First-principles data

Compound; Symmetry; Case; Functional; Remark; Result
orthorhombic Au3In; Pmmn; (001) in-plane biaxial strain of -0.75%; r2SCAN; -; wavenumber of the lowest-lying optical phonon at the Brillouin zone centre (negative if imaginary) 37.54 1/cm
tetragonal ZnSn4SeTe4; I4mm; -; PET-OMat-S (machine-learned potential); -; wavenumber of the lowest-lying optical phonon at the Brillouin zone centre (negative if imaginary) -81.51 1/cm
CdRhNiIn; F-43m; -; PBEsol; -; wavenumber of the lowest-lying optical phonon at the Brillouin zone centre (negative if imaginary) 132.2 1/cm
tetragonal CsLiZnS2; I-4m2; -; r2SCAN+D3(BJ); -; "wavenumber of the lowest-lying optical phonon at the Brillouin zone centre (negative if imaginary) 68.75 1/cm; mean high-frequency relative permittivity 4.285; long-wavelength index of refraction (isotropic average) 2.070; birefringence n_∥ − n_⊥ relative to the optic axis -0.117"
rhombohedral KBrCl2; R-3m; -; PET-MAD-S 1.6 (machine-learned potential); -; wavenumber of the lowest-lying optical phonon at the Brillouin zone centre (negative if imaginary) 61.69 1/cm
trigonal silver aluminum selenide; P3m1; -; PBEsol; -; wavenumber of the lowest-lying optical phonon at the Brillouin zone centre (negative if imaginary) 52.77 1/cm
rhombohedral B7N2P4As; R3m; -; PET-OMat-S (machine-learned potential); -; wavenumber of the lowest-lying optical phonon at the Brillouin zone centre (negative if imaginary) 101.0 1/cm
InGa3P2Sb2; P-4m2; -1% biaxial strain in the (001) plane; HSE06; -; wavenumber of the lowest-lying optical phonon at the Brillouin zone centre (negative if imaginary) 52.88 1/cm
rhombohedral TlCu2InCl6; R-3; -; PBEsol; -; wavenumber of the lowest-lying optical phonon at the Brillouin zone centre (negative if imaginary) 33.24 1/cm
Nb2VZn; P4/mmm; -; PBEsol; -; "wavenumber of the lowest-lying optical phonon at the Brillouin zone centre (negative if imaginary) 132.8 1/cm; 300 K lattice-scattering resistivity in the basal plane 34.28 μΩ cm; c-axis ρ_e-ph at 300 K 43.93 μΩ cm; e-ph coupling constant 0.899; conduction-electron mean free path at 300 K 2.783 nm"
hexagonal ordered Mg0.5Cd0.5S0.5Se0.5; P6_3mc; -; PBEsol; -; "wavenumber of the lowest-lying optical phonon at the Brillouin zone centre (negative if imaginary) 28.72 1/cm; mean high-frequency relative permittivity 5.617; long-wavelength index of refraction (isotropic average) 2.370"
rhombohedral PbTi2SnO6; R3m; -; HSE06; doubtful: the cells may differ in a second way, such as a distortion that only some of them made, so their differences needn't come from the stated change; wavenumber of the lowest-lying optical phonon at the Brillouin zone centre (negative if imaginary) 68.37 1/cm